RhAsTe in P213 by HSE -> calculated least direct gap 1.38 eV, calculated band gap with spin-orbit coupling 0.97 eV
PbBi2Ta2O9 in Fmm2, No. 42 by r²SCAN -> volume 14.1 Å³/atom
SrThAu2Ge2 in P-3m1, No. 164 by GGA-PBEsol -> net magnetic moment 0.00 μB/atom
Zn2GaAsTe2 in Imm2 by r2SCAN+rVV10 -> mean mass of the heavier carrier 0.43 mₑ